rhombohedral GeS$_{3}$Te$_{3}$Y$_{8}$ (space group R$\bar{3}$m) | r2SCAN+rVV10 | interband ε$_{2}$ averaged over 800–2500 nm 18
monoclinic GaSrZn (space group C2/m) | r²SCAN | interband ε$_{2}$ averaged over 800–2500 nm 25
orthorhombic B$_{6}$Rh$_{8}$Sr$_{3}$ (space group Fmmm) | r²SCAN | interband ε$_{2}$ averaged over 800–2500 nm 23
Sc6Ru5Pt (space group Cmmm) | r²SCAN | interband ε$_{2}$ averaged over 800–2500 nm 15
monoclinic P$_{2}$Sc$_{6}$SiTe$_{3}$ (space group C2/m) | r²SCAN | interband ε$_{2}$ averaged over 800–2500 nm 5.2
Sc2SiS (space group Cmcm) | r²SCAN | interband ε$_{2}$ averaged over 800–2500 nm 23
orthorhombic RhSe$_{2}$ (space group Pnnm) | r²SCAN | interband ε$_{2}$ averaged over 800–2500 nm 17
tetragonal AgBaSn$_{2}$Zn (space group I$\bar{4}$m2) | r²SCAN | interband ε$_{2}$ averaged over 800–2500 nm 16
orthorhombic B$_{7}$CoZr$_{3}$ (space group Cmcm) | r²SCAN | interband ε$_{2}$ averaged over 800–2500 nm 33
tetragonal MgPrSn (space group I4/mmm) | r²SCAN | interband ε$_{2}$ averaged over 800–2500 nm 21
YPt5Si2 (space group Immm) | r²SCAN | interband ε$_{2}$ averaged over 800–2500 nm 34
Sc2RhGe2 (space group P4/mbm) | r²SCAN | interband ε$_{2}$ averaged over 800–2500 nm 18
monoclinic Ga$_{4}$Mg$_{2}$Sr$_{3}$ (space group C2/m) | r²SCAN | interband ε$_{2}$ averaged over 800–2500 nm 25
hexagonal Co$_{6}$LaSi$_{6}$ (space group P6/mmm) | r²SCAN | interband ε$_{2}$ averaged over 800–2500 nm 28
MgNi2P (space group Cmcm) | r²SCAN | interband ε$_{2}$ averaged over 800–2500 nm 22
Sc6Ru5Sn (space group Immm) | r²SCAN | interband ε$_{2}$ averaged over 800–2500 nm 43
rhombohedral Au$_{4}$InMgZn$_{2}$ (space group R$\bar{3}$m) | r²SCAN | interband ε$_{2}$ averaged over 800–2500 nm 35
tetragonal AgPd$_{7}$Se$_{2}$ (space group I4/mmm) | r²SCAN | interband ε$_{2}$ averaged over 800–2500 nm 44
Mg2Pd3Ag3 (space group Pmmm) | r²SCAN | interband ε$_{2}$ averaged over 800–2500 nm 34
rhombohedral Ge$_{2}$Sc$_{3}$ (space group R$\bar{3}$) | r²SCAN | interband ε$_{2}$ averaged over 800–2500 nm 24
orthorhombic IrRhSi$_{2}$Y$_{2}$ (space group Pmc2$_{1}$) | r²SCAN | interband ε$_{2}$ averaged over 800–2500 nm 25
orthorhombic InPd$_{5}$Pt$_{6}$ (space group Immm) | r²SCAN | interband ε$_{2}$ averaged over 800–2500 nm 58
trigonal HfP$_{2}$Rh$_{2}$ (space group P$\bar{3}$m1) | r²SCAN | interband ε$_{2}$ averaged over 800–2500 nm 26
tetragonal In$_{3}$IrY$_{4}$ (space group P4/mmm) | r²SCAN | interband ε$_{2}$ averaged over 800–2500 nm 31
Zr2SiAsSe2 (space group P-4m2) | r2SCAN+rVV10 | interband ε$_{2}$ averaged over 800–2500 nm 13
orthorhombic BGeLaRh$_{3}$ (space group Cmcm) | r²SCAN | interband ε$_{2}$ averaged over 800–2500 nm 25
rhombohedral La$_{2}$NiTe (space group R$\bar{3}$m) | r2SCAN+rVV10 | interband ε$_{2}$ averaged over 800–2500 nm 19
RhIrPdPt (space group R3m) | r²SCAN | interband ε$_{2}$ averaged over 800–2500 nm 91
tetragonal Cu$_{3}$Pd (space group I4/mmm) | r²SCAN | interband ε$_{2}$ averaged over 800–2500 nm 14
Sc4GeCBi (space group Cmcm) | r²SCAN | interband ε$_{2}$ averaged over 800–2500 nm 17
orthorhombic InY$_{3}$ (space group Immm) | r²SCAN | interband ε$_{2}$ averaged over 800–2500 nm 32
AgTeCl (space group C2/m) | r2SCAN+rVV10 | interband ε$_{2}$ averaged over 800–2500 nm 5.4